TaMo2Se6 (C2/m) by r2SCAN+rVV10 -> mean imaginary part of the interband dielectric function from 800 to 2500 nm 14
AlSc₂Ge₂ (P4/mbm) by r²SCAN -> mean imaginary part of the interband dielectric function from 800 to 2500 nm 25
ScBa₂P₂ (Ibam) by r2SCAN+rVV10 -> mean imaginary part of the interband dielectric function from 800 to 2500 nm 6.8
CrKBrCl₂ (P4/mmm) by r2SCAN+U+rVV10 -> mean imaginary part of the interband dielectric function from 800 to 2500 nm 3.4
Ag₄SrAs₂ (P4₂/mnm) by r²SCAN -> mean imaginary part of the interband dielectric function from 800 to 2500 nm 9.8
PtRu₃La₂Ge₄ (P-4m2) by r²SCAN -> mean imaginary part of the interband dielectric function from 800 to 2500 nm 24
Ga₂La₂Se (R-3m) by r2SCAN+rVV10 -> mean imaginary part of the interband dielectric function from 800 to 2500 nm 15
Sn₂Mg₈Si (C2/m) by r²SCAN -> mean imaginary part of the interband dielectric function from 800 to 2500 nm 34
RhZrHf (P4/mmm) by r²SCAN -> mean imaginary part of the interband dielectric function from 800 to 2500 nm 36
TaAgAu (P4/nmm) by r²SCAN -> mean imaginary part of the interband dielectric function from 800 to 2500 nm 45
Ca2Zn3AlGe4 (P-4m2) by r²SCAN -> mean imaginary part of the interband dielectric function from 800 to 2500 nm 13
ZnPt₂Pa (R-3m) by r²SCAN -> mean imaginary part of the interband dielectric function from 800 to 2500 nm 34
Sc₂La₂Ge₂H (I4/mmm) by r²SCAN -> mean imaginary part of the interband dielectric function from 800 to 2500 nm 17
PtPd₄Mg (Cmmm) by r²SCAN -> mean imaginary part of the interband dielectric function from 800 to 2500 nm 57
Al₂PdZr₆ (P-62m) by r²SCAN -> mean imaginary part of the interband dielectric function from 800 to 2500 nm 27
CaLa2Zn9 (R-3m) by r²SCAN -> mean imaginary part of the interband dielectric function from 800 to 2500 nm 52
Ga₃ZnNi₃ (R-3m) by r²SCAN -> mean imaginary part of the interband dielectric function from 800 to 2500 nm 16
TlLi₃ (Fm-3m) by r²SCAN -> mean imaginary part of the interband dielectric function from 800 to 2500 nm 18
VTi₇N₈ (Fm-3m) by r²SCAN -> mean imaginary part of the interband dielectric function from 800 to 2500 nm 36
InAu₂BaS₄ (I222) by r2SCAN+rVV10 -> mean imaginary part of the interband dielectric function from 800 to 2500 nm 5.6
ZrSc₂YAs₄ (P2/m) by r²SCAN -> mean imaginary part of the interband dielectric function from 800 to 2500 nm 7.1
Sn₂V₄CN (P-3m1) by r²SCAN -> mean imaginary part of the interband dielectric function from 800 to 2500 nm 38
NiSr₂Si₃ (Fmmm) by r²SCAN -> mean imaginary part of the interband dielectric function from 800 to 2500 nm 19
MoHfP (P-62m) by r²SCAN -> mean imaginary part of the interband dielectric function from 800 to 2500 nm 20